DFT results

CrMnPt6 (Fm-3m); PBE; mass density 17.60 g cm⁻³; energy above the convex hull of competing phases 0 meV atom⁻¹; cohesive energy per atom 5.45 eV per atom; electronic density of states at the Fermi level N(EF) 1.10 per eV per atom